Simulation summary

Compound & Space group & Functional & Result \\
\hline
CuKO & I4/mmm & HSE06 hybrid DFT & calculated lowest direct bandgap 2.92 eV \\
AcTlSe₂ & R-3m & r2SCAN meta-GGA & static dielectric constant κ 19.9 \\